Computed values

With r2SCAN ΔSCF on r2SCAN+rVV10 geometries, we obtain for a C atom (in C2H5Zn; bonded to 3 H and C) of the adsorbed product of the step O-SiMe3* + ZnEt2 → O-ZnEt* + SiMe3Et (earlier: SiMe3(NMe2) binds at O-H and loses NMe2 as HNMe2) on α-cristobalite SiO2(101) with 4.9 single silanols per nm² (coverage 0.61 per nm²) (remark: not checked against measurements; the product may have lower forms) a core-level C 1s binding-energy shift (relative to C bonded to 3 H and C in gaseous ZnEt2) of -0.23 eV, an initial-state part of the C 1s shift (relative to C bonded to 3 H and C in gaseous ZnEt2) of 0.48 eV and a final-state (screening) part of the C 1s shift (relative to C bonded to 3 H and C in gaseous ZnEt2) of -0.71 eV. Calculations on a C atom (in C11H24HfN3; bonded to 3 H and N; one of 6 alike) of reacted HfCp(NMe2)3 (split into C9H17HfN2 (on O) and C2H7N (with H from the slab, with no bond to the surface)) on a-HfO2 with OH coverage of 6.7 nm⁻² (areal coverage of 0.84 per square nanometer) with PBEsol ΔSCF on r2SCAN+rVV10 geometries (remark: not checked against measurements; one small patch, and a learned potential made the glass; other products may be lower) yield a core-level C 1s binding-energy shift (relative to C bonded to 3 H and N in gaseous HfCp(NMe2)3) of -1.42 eV. With PBEsol ΔSCF on r2SCAN+rVV10 geometries, we obtain for a C atom (in C8H24N4Ta; bonded to 3 H and N; one of 8 alike) of reacted Ta(NMe2)5 (split into C8H24N4Ta (on Ru) and C2H6N (on Ru)) on bare Ru(0001) slab (areal coverage of 0.99 per square nanometer) (remark: not checked against measurements; other products may be lower) a core-level C 1s binding-energy shift (relative to C bonded to 3 H and N in gaseous Ta(NMe2)5, after adding the adsorbate-free surface's work function) of 0.21 eV. Calculations on a C atom (in C2H5Zn; bonded to 3 H and C) of the adsorbed product of the step O-H* + ZnEt2 → O-ZnEt* + C2H6 on hydroxylated α-Al2O3(0001) (15.3 bridging OH/nm²) (areal coverage of 0.73 per square nanometer) with HSE06 ΔSCF on r2SCAN+rVV10 geometries (remark: not checked against measurements; the product may have lower forms) yield a core-level C 1s binding-energy shift (relative to C bonded to 3 H and C in gaseous ZnEt2) of -1.38 eV.